First-principles data

HSE predicts that a F_S center (next to 1 Mg, 1 Sc and 2 Ti) in MgS4ScTi (Imma, no. 74) (doped with 12.5% fluorine) has a net magnetic moment of the simulation cell (spin only) of 3 μ_B and a maximum local spin moment of 1.176 μ_B.